Within PBEsol, tetragonal BeZnTe2 in I-42d, #122 is found to have an electron effective mass of 0.34 m_e.

Within PBEsol, rhombohedral In5PSb4 in R3m, #160 is found to have a density of states within about 0.2 eV of the Fermi level of 0.047 states/eV per atom.

Within SOGGA, rhombohedral SrTiF6 in R-3m, #166 ((0001)-plane biaxial strain: -0.75%) is found to have a static dielectric constant of 18.3.

trigonal SrCrF6 in P312, #149 was studied in HSE06, where its calculated band gap equals 3.21 eV.

Within PET-OMat-S (machine-learned potential), orthorhombic La3Y3Al2C2 in Fmmm, #69 is found to have an elastic Debye temperature of 339.5 K.

Within AM05, tetragonal Pt2MgGa in P4/mmm, #123 (constrained to the Pt2AgGa lattice) is found to have a density of states within about 0.2 eV of the Fermi level of 0.254 states/eV per atom.

hexagonal TiCoGe in P-62m, #189 (uniaxial [11-20] strain of -2.4%) was studied in PBEsol (remark: without LO-TO splitting), where its highest zone-center phonon equals 330 cm-1.

triclinic Sc2AsPS8 in P1, #1 was studied in vdW-DF3-opt1, where its calculated band gap equals 1.15 eV.

triclinic AlIn3N2PAs in P1, #1 (uniaxial [001] strain of -3%) was studied in PBEsol, where its volume equals 18.6 Å³/atom.

tetragonal Ta2NbIrNi2 in I4mm, #107 was studied in PBEsol, where its volume equals 14.5 Å³/atom.

Within SevenNet-l3i5 (machine-learned potential), tetragonal TiNb7 in P4/mmm, #123 is found to have an elastic constant C11 of 178.0 GPa, an elastic constant C12 of 179.7 GPa, an elastic constant C13 of 144.5 GPa, an elastic constant C33 of 206.5 GPa and an elastic constant C44 of -2.71 GPa.

Within r2SCAN+rVV10, tetragonal TaMoW3 in I4mm, #107 is found to have a density of states within about 0.2 eV of the Fermi level of 0.308 states/eV per atom.

Within HSE06, hexagonal BaPtS in P6_3/mmc, #194 (remark: doubtful: it includes the strain energy of another functional's geometry) is found to have a formation energy of -1.31 eV/atom.

Pb3WO6 in C2/m was studied in OFR2, where its formation energy equals -1.61 eV/atom.

monoclinic Ag2SiSe3 in P2_1/c, #14 (uniaxial [010] strain of -3.6%) was studied in PET-OMat-S (machine-learned potential), where its lowest optical phonon at the zone centre (negative if imaginary) equals 18.35 cm⁻¹.

monoclinic AgBTe2 in C2/m, #12 was studied in LDA, where its volume equals 23.3 Å³/atom.